SnPbIn2Rb2 [P4mm, no. 99] (shear strain of +1.8% between the [001] and [110] directions) was studied in OFR2, where its theoretical band gap equals 0.0 eV.
Hg8S6TeSe [Pm, no. 6] was studied in r²SCAN, where its theoretical band gap equals 0.0 eV.